reduced-density amorphous InGaZnO4 (ρ = 5.24 g cm⁻³), O atom (neighbours Ga at 1.87 Å (which has 4 O), Zn at 1.96 Å (4 O), In at 2.04 Å (5 O)), quenched structure 3, no defects, broadening of 1 eV, energy axis shifted so the ZnO peak matches experiment by r²SCAN with a full core hole (remark: such values missed their lab check; a learned potential made the glass) → onset of the O K-edge absorption (where the cross-section reaches 0.25 Mb) 532.03 eV, centroid of the O K-edge absorption (over 528 to 548 eV) 538.34 eV, peak energy of the O K-edge absorption (1st of 3 peaks) 533.8 eV, peak energy of the O K-edge absorption (2nd of 3 peaks) 536.2 eV, peak energy of the O K-edge absorption (3rd of 3 peaks) 545.9 eV